Calculated properties

decomposition of adsorbed Hf(NH2)F4 to adsorbed HfF4 and adsorbed NH2 on Hf/N-terminated HfN(100) | harmonic transition-state theory on r2SCAN+rVV10//rev-vdW-DF2 (remark: the same calculation in rev-vdW-DF2 missed its lab check on barriers) | log10 of the forward rate constant in s⁻¹ at 200 °C -2.4 | log10 of the forward rate constant in s⁻¹ at 300 °C 0.3 | log10 of the forward rate constant in s⁻¹ at 400 °C 2.2 | log10 of the reverse rate constant in s⁻¹ at 300 °C, per site at unit coverages 9.5